Compound, System, Method, Remark, Result
near-interface V_Ga for SiO2 on polar-face Al0.25Ga0.75N, "0.8 Å into the Al0.25Ga0.75N from interface 1, the metal face, (0001), of Al0.25Ga0.75N against SiO2, at a site bonded to 3 N + 1 O", r²SCAN, one site in one model; the defect moves or rebonds away from this site; includes a wider rearrangement of the stack; not converged with the cell's size; the same calculation in HSE06 missed its lab check, defect transition level (+3/+2) above EV of Al0.25Ga0.75N 1.04 eV
H interstitial near Si3N4 on both polar faces of Al0.25Ga0.75N, "2.0 Å into the amorphous Si3N4 from interface 2, the N face, (000-1), of Al0.25Ga0.75N against Si3N4, bonded to 1 N at charge +1, bonded to 1 N at charge -1", r²SCAN, "one site in one model; includes a wider rearrangement of the stack; the defect moves or rebonds away from this site; the H stays a proton, with its electrons on the stack's own atoms; not converged with the cell's size; the same calculation in HSE06 missed its lab check", defect transition level (+1/-1) above EV of Al0.25Ga0.75N 1.87 eV